Computed values

bare Ru(0001) surface, Cl atom (bonded to 3 Ru of the surface; one of 2 alike) of the adsorbed product of the step MoO2Cl* → MoO2* + Cl* (earlier: MoO2Cl2 dissociates at its bond to Cl), areal coverage of 0.99 per square nanometer by r²SCAN ΔSCF on r²SCAN+rVV10 geometries (remark: its lab check passed, but had no case like this; the product may have lower forms) => core-level Cl 2p3/2 binding energy (from the Fermi level, calibrated to one measured line) 198.77 eV
amorphous Al2O3 with a surface OH density of 7.2 nm⁻², Cl atom (no bond to the surface; accepting 4 H bonds from O) of reacted SiMe2Cl2 (split into C2H6ClSi (on O) and Cl (with no bond to the surface)), areal coverage of 0.90 per square nanometer by HSE06 ΔSCF on r²SCAN+rVV10 geometries (remark: its lab check passed, but had no case like this; one small patch, and a learned potential made the glass; the surface is metastable, as it has a lower form; other products may be lower) => core-level Cl 2p3/2 binding energy (from the vacuum level of the adsorbate-free surface, calibrated to one measured line) 202.97 eV
α-cristobalite SiO2(101) surface with 4.9 single silanol groups per nm², Cl atom (in Cl5Si2; bonded to Si; one of 5 alike) of the adsorbed product of the step O-H* + Si2Cl6 → O-Si(SiCl3)Cl2* + HCl (SiCl3 = trichlorosilyl), areal coverage of 0.61 per square nanometer by HSE06 ΔSCF on r²SCAN+rVV10 geometries (remark: its lab check passed, but had no case like this; the product may have lower forms) => core-level Cl 2p3/2 binding energy (from the vacuum level of the adsorbate-free surface, calibrated to one measured line) 206.04 eV
bare Mo(110) surface, Cl atom (in Cl3Ta; bonded to Ta, and to Mo of the surface) of reacted TaCl5 (split into Cl3Ta (on Mo) and 2 × Cl (on Mo)), areal coverage of 0.89 per square nanometer by RPBE ΔSCF on r²SCAN+rVV10 geometries (remark: its lab check passed, but had no case like this; other products may be lower) => core-level Cl 2p3/2 binding energy (from the Fermi level, calibrated to one measured line) 199.36 eV
bare Ir(111), Cl atom (bonded to 3 Ir of the surface) of the adsorbed product of the step BCl3 → BCl2* + Cl*, coverage 0.98 per nm² by PBEsol ΔSCF on r²SCAN+rVV10 geometries (remark: its lab check passed, but had no case like this; the product may have lower forms) => core-level Cl 2p3/2 binding energy (from the Fermi level, calibrated to one measured line) 198.89 eV
clean (-111) face of HfO2 in the monoclinic phase, Cl atom (bonded to Ti, and to Hf of the surface; one of 3 alike) of intact adsorbed TiCl4, areal coverage of 0.76 per square nanometer by PBEsol ΔSCF on r²SCAN+rVV10 geometries (remark: its lab check passed, but had no case like this) => core-level Cl 2p3/2 binding energy (from the vacuum level of the adsorbate-free surface, calibrated to one measured line) 204.25 eV
Cl-covered Si(100)-p(2×1) with all dimers doubly occupied (one Cl per dimer Si), surface Cl atom (bonded to Hf of the adsorbate; 2.7 Å above the adsorbate-free surface's top heavy atom) beside reacted HfBr4 (split into Br3ClHf (with Cl from the slab, with no bond to the surface) and Br (on Si)), areal coverage of 0.85 per square nanometer by PBEsol ΔSCF on r²SCAN+rVV10 geometries (remark: its lab check passed, but had no case like this; other products may be lower) => core-level Cl 2p3/2 binding energy (from the vacuum level of the adsorbate-free surface, calibrated to one measured line) 204.76 eV
bare Cu(111) surface, Cl atom (bonded to 3 Cu of the surface) of reacted ClF (split into F (on Cu) and Cl (on Cu)), areal coverage of 1.14 per square nanometer by PBEsol ΔSCF on r²SCAN+rVV10 geometries (remark: its lab check passed, but had no case like this; other products may be lower) => core-level Cl 2p3/2 binding energy (from the Fermi level, calibrated to one measured line) 198.37 eV